Task: estimate the ωB97M-V/SMD//B3LYP-D4 result for the second transition state in the aqueous cleavage of the Ga-O bond of Ga(OH)2(H2O)-OSn(OH)3 (a cluster model of an oxide of In, Ga, Zn or Sn, such as IGZO or ITO) by HF with H3O⁺ (3 further explicit waters, etchant at 1 mol/L, its parts already together, a path on which the metal first binds the new group; at this point: Ga-O breaks and H transfer).
Answer: WBI of the Ga–O bond to the leaving group 0.08, central Ga atomic charge (IAO) 1.40 e and IAO-derived partial atomic charge on the O being displaced -0.86 e

Q: What does ωB97M-V/SMD//B3LYP-D4 give for the first intermediate along the aqueous pathway for HF cleavage of the Ga-O bond of Ga(OH)F(H2O)-OGa(OH)2(H2O) with H3O⁺ present (Ga2O3 cluster) (3 further explicit waters, etchant at 1 mol/L, its parts already together, a path on which the metal first binds the new group; at this point: with the bond whole and a new group other than water on the metal)?
A: The WBI of the Ga–O bond to the leaving group is 0.42, the central Ga atomic charge (IAO) is 1.39 e and the IAO-derived partial atomic charge on the O being displaced is -0.82 e.